Crystal & Symmetry & Case & Method & Remark & Result \\
\hline
gaseous SeBr⁻ & - & singlet, anion of: selenium monobromide & ωB97X-D3(BJ) & - & Hirshfeld charge of the selenium atom -0.66 e; Hirshfeld charge of the bromine atom -0.34 e \\
gas-phase reaction BiCl2(OiPr) → BiCl2 + OiPr & - & - & a collision-limit estimate on ωB97M(2)//PBE0-D3(BJ) & not checked against measurements & log10 of the upper-bound first-order rate constant (s⁻¹) in the high-pressure limit at 200 °C -10.5; log10 of the upper-bound first-order rate constant (s⁻¹) in the high-pressure limit at 300 °C -5.2; log10 of the upper-bound first-order rate constant (s⁻¹) in the high-pressure limit at 400 °C -1.5 \\
perovskite NaTaO3 & - & (001) film at -1% biaxial strain, space group Pnma, pseudocubic axes a ≤ b & PBEsol on r2SCAN+rVV10 geometries & this method missed its lab check & aa component of the electronic dielectric tensor 5.28; bb component of the electronic dielectric tensor 5.28; high-frequency dielectric constant along c 5.29 \\
hydrogenated a-SiC containing 42 atom % H (Si$_{40}$C$_{44}$H$_{60}$ supercell) & - & reaction Si-H + HF → Si-F + H2 of one molecule with one Si-H bond, mean over 3 typical bonds & rev-vdW-DF2 on r2SCAN+rVV10 geometries & barely checked against measurements; the glass is a bond-switching model; probably about 0.2 eV too low, to judge by coupled cluster on molecules & E$_{TS}$ (vs. free gas + empty glass) 1.31 eV; E$_a$ (from the molecule's lowest state next to the bond) 1.62 eV \\
hexagonal CdS (cadmium sulfide) & P6$_3$mc & Cl substituting for S at the I2 intrinsic stacking fault on (0001), charge +1 & r2SCAN & - & Q$_{Bader}$(Cl), site nearest the fault plane -0.67 e; nearest-neighbour distance of Cl at the site closest to the fault plane 2.779 Å; Q$_{Bader}$(Cl), far from the fault -0.67 e; nearest-neighbor distance of Cl far from the fault 2.776 Å \\
gaseous Ta(SH)⁻ & - & quartet, anion of: (sulfanyl)tantalum & ωB97X-D3(BJ) & - & zero-point vibrational energy 0.211 eV \\
gas-phase reaction Si(NEt2)4 + NH3 → Si(NH2)(NEt2)3 + HNEt2 & - & - & ωB97M(2)//PBE0-D3(BJ) & not checked against measurements & reaction enthalpy at 298 K 3.7 kJ/mol \\
an adlayer of CH on Mo(321) & - & 1.11 nm² cell & r2SCAN+rVV10//rev-vdW-DF2 & the surface itself rearranges & average formation energy per adsorbate at a coverage of 9.0 nm⁻², relative to gas-phase CH$_4$ and H$_2$ 0.51 eV; average formation energy per adsorbate at a coverage of 10.8 nm⁻², relative to gas-phase CH$_4$ and H$_2$ 0.52 eV; average formation energy per adsorbate at a coverage of 12.6 nm⁻², relative to gas-phase CH$_4$ and H$_2$ 0.86 eV \\
4-atom Pd nanocluster on the CH$_3$-capped Si(111) surface, one CH$_3$ per top Si atom & - & lowest form found, unreacted with the surface & PBEsol & the same calculation in r2SCAN+rVV10 missed its lab check; may include a change of the surface itself; an atom lies within the surface; includes the cost of raising sunken adatoms to the surface; a much lower form may have been missed; rests on an intact structure that is metastable against reacting with the surface; a cluster reacted with the surface in this method; the flat form isn't level & cluster binding energy per atom vs. separated adatoms on the surface (positive = bound) -1.70 eV; adatom detachment energy (one atom, final state an isolated adatom) -1.54 eV \\
2H-molybdenum ditelluride & P6$_3$/mmc & H dopant on a Te site ($\mathrm{H_{Te}}$) & HSE06 & this method missed its lab check on levels & emission FWHM at room temperature for hole capture in charge state -1 0.19 eV \\
HfO$_2$:(Sc,Nb) in the polar Pca2₁ phase, on 6.25% and 6.25% of cation sites respectively & - & stress-free, one quasi-random Hf28Sc2Nb2O64 cell & HSE06 & not checked against measurements & polycrystalline bulk modulus in the Hill approximation 210 GPa; arithmetic mean of the Voigt and Reuss shear moduli 115 GPa \\
strained Si(001)-2x1:Cl (−3.0% in-plane, negative for compression) & - & reaction Sn (second layer) + Si (top layer) → Sn (top layer) + Si (second layer) (direct exchange between the top two layers; the two bonded atoms swap places directly, with no adatom or vacancy to help), 2.22 nm² cell & r2SCAN+rVV10 & not checked against measurements & E$_{rxn}$ -0.10 eV \\
Rh-for-Mo substitution in amorphous Mo$_2$C & - & mean over sites & PBEsol on r2SCAN geometries & not checked against measurements; a learned potential made the glass; sites were chosen for an easy hop of the host's atom & binding energy of the solute–V_Mo pair at neighbouring sites (positive = bound) 0.22 eV; migration barrier into a neighboring Mo vacancy 0.68 eV; ΔQ relative to Mo self-diffusion (ΔE$_m$ − E$_b$, vacancy mechanism, E$_b$ > 0 for attraction) -0.34 eV \\
amorphous SiO$_2$ surface bearing 4.1 OH groups per nm² & - & bis(2,4-dimethylpentadienyl)ruthenium adsorbed on a full inhibitor layer of (dimethylamino)trimethylsilane (bound by SiMe3(NMe2) + H* → SiC3H9* + C2H7N; 2.8 per nm²), less one molecule per cell,, 1.45 nm² cell & transition-state theory on HSE06-D3(BJ)//r2SCAN+rVV10 & not checked against measurements; one patch of a glass that a learned potential made; the slab has a lower form; with estimated vibrations & Arrhenius E$_a$ for molecular desorption at 250 °C 0.71 eV; common logarithm of k$_{des}$ in s⁻¹ for the molecularly adsorbed species leaving intact at 150 °C 10.5; common logarithm of k$_{des}$ in s⁻¹ for the molecularly adsorbed species leaving intact at 250 °C 12.1 \\
InP (indium phosphide) & - & In vacancy ($\mathrm{V_{In}}$), charge -2, spin 1/2, about C3v symmetry, nucleus: P with 3 In at 2.51 to 2.53 Å, 4.0 Å from the atom with the most spin, mean of 3 alike & HSE06 & - & atomic spin population (Voronoi partitioning) 0.017 electrons; N$_s$↑ − N$_s$↓ in the atom's PAW sphere 0.002 electrons; net p-electron spin within the atom's projector augmented-wave sphere 0.008 electrons \\
gaseous CrF4⁻ & - & quartet, anion of: chromium tetrafluoride & ωB97X-D3(BJ) & - & zero-point vibrational energy 0.199 eV; lowest normal-mode frequency (harmonic) 80 cm^-1; harmonic wavenumber of the highest-frequency mode 671 cm^-1 \\